Computed values

crystal & system & theory & remark & free-surface segregation energy from a substitutional site in bulk Cu (negative if bound) (solute left where the cleavage finds it) [eV] \\
\hline
Ag-doped Σ3 (112)[11̄0] symmetric tilt grain boundary of fcc Cu & 1 solute atom per 0.63 nm² & r²SCAN & not checked against measurements & -0.44 \\